DFT results

r2SCAN+rVV10 predicts that Pr2Zn2I (P-6m2) (remark: 4f moments left out; the magnetic order is undecided) has a net magnetization of 0.00 μ_B/atom. r²SCAN predicts that Y15NiGe16O56 (Cm, monoclinic) (remark: the magnetic order is undecided) has a net magnetization of 0.03 μ_B/atom. r²SCAN gives Sr2Cd2P3 (C2/m, monoclinic) a net magnetization of 0.00 μ_B/atom. HSE predicts that Sc2SiSe (I41/amd, tetragonal) has a net magnetization of 0.00 μ_B/atom. r²SCAN predicts that Ni5Zn2Si (Cmmm, orthorhombic) has a net magnetization of 0.00 μ_B/atom. r2SCAN+U gives BaMn8O16 (P2/c, monoclinic) a net magnetization of 0.00 μ_B/atom. HSE predicts that ilmenite-type LiAsO3 (R-3, rhombohedral) has a net magnetization of 0.00 μ_B/atom. r²SCAN gives Nd3SbTe2 (Immm) (remark: 4f moments left out) a net magnetization of 0.00 μ_B/atom. r2SCAN+U gives MnCr2O4 (Fd-3m) a net magnetization of 0.14 μ_B/atom. Experimentally, it has a saturation moment per atom of 0.171 μB (spinel, 4 K). r2SCAN+rVV10 predicts that BiSb2Te4 (R-3m, rhombohedral) has a net magnetization of 0.00 μ_B/atom. HSE06+D3 gives Ga2SiTe (I-42d, tetragonal) a net magnetization of 0.00 μ_B/atom. r²SCAN gives PtGeSb (P2/m) a net magnetization of 0.00 μ_B/atom. HSE predicts that ZnAl2GeN4 (I-42m, tetragonal) has a net magnetization of 0.00 μ_B/atom. r²SCAN predicts that CsHgTe (Immm, orthorhombic) has a net magnetization of 0.00 μ_B/atom. HSE gives NaNd3MnTi3O12 (P1, triclinic) (remark: 4f moments left out) a net magnetization of 0.00 μ_B/atom. r2SCAN+rVV10 predicts that LiCuSe2 (P21/c) has a net magnetization of 0.00 μ_B/atom. r²SCAN predicts that Hf3OsCu2 (P4/mmm, tetragonal) has a net magnetization of 0.00 μ_B/atom. r²SCAN predicts that Ti2TaMo2 (R-3m, rhombohedral) (remark: the magnetic order is undecided) has a net magnetization of 0.06 μ_B/atom. r²SCAN gives NiSbS3 (C2/m, monoclinic) a net magnetization of 0.00 μ_B/atom. r²SCAN gives LiAc2TaO6 (P21/c) a net magnetization of 0.00 μ_B/atom. HSE06+D3 gives GeW7S16 (P-6m2, hexagonal) a net magnetization of 0.00 μ_B/atom. r²SCAN gives YCo2Si2 (I4/mmm, tetragonal) a net magnetization of 0.00 μ_B/atom. r2SCAN+D4 predicts that Th2PI2 (P-3m1, trigonal) has a net magnetization of 0.00 μ_B/atom. r²SCAN predicts that SrRh2Al3 (P6/mmm, hexagonal) has a net magnetization of 0.00 μ_B/atom.